First-principles data

rev-vdW-DF2 predicts that Ru(acac)2(CO)2 adsorbed on Ru/Si-terminated CsCl-type RuSi(110) (acac: acetylacetonate) has a longest C-O bond length in the adsorbate of 1.47 Å. rev-vdW-DF2 gives Ru(acac)2(CO)2 adsorbed on Ru(0001) precovered with 7.5 O per nm² (1.59 nm² cell, acac: acetylacetonate) a longest C-O bond length in the adsorbate of 1.35 Å, a C-H bond length of the adsorbed species of 1.15 Å and a longest Ru-C bond length in the adsorbate of 2.06 Å.